DFT results

In3Na2TiO6 (C2/m)
functional: r²SCAN
⟨d⟩ from the Na site to its 2 NNs: 2.144 Å